ScSnSbTe4, two-dimensional (2D) nanosheet by PBEsol → hole mass (harmonic mean over directions) 0.193 m_e
ThCr2Si2-type Pd2LaAs2, under biaxial strain of -2% in the (001) plane by LDA → volume 18.3 Å³/atom
orthorhombic PdZrSi2 (Pmn2_1, No. 31) by PBE → density of states within about 0.2 eV of the Fermi level 0.271 states/eV per atom
cubic zirconium(IV) sulfide (Fm-3m, No. 225) by r2SCAN → energy relative to the P42/nmc structure 65.91 meV/atom